Within rev-vdW-DF2, AlSiTe [No. 166] (applied [1-100]–[0001] shear of +3%) is found to have a strain energy of 1.076 meV atom⁻¹ and a σ_shear of 0.439 GPa.
InAl2P3 [No. 44] (+2.4% biaxial strain in (001), no Poisson relaxation) was studied in GFN1-xTB (tight binding), where its strain energy equals 11.99 meV atom⁻¹ and its mean in-plane stress σ∥ (positive = tensile) equals 3.305 GPa.
tetragonal BaPbO3 [No. 140] ((100) biaxial strain, ε = +2%) was studied in MACE-MPA-0 (machine-learned potential), where its strain energy equals 7.118 meV atom⁻¹ and its mean in-plane stress σ∥ (positive = tensile) equals 3.368 GPa.
Within PET-OMat-S (machine-learned potential), Sr3Al2As3P [C2] (-1.2% uniaxial strain along [100]) is found to have a strain energy of 0.869 meV atom⁻¹ and a uniaxial tensile stress (negative in compression) of -0.863 GPa.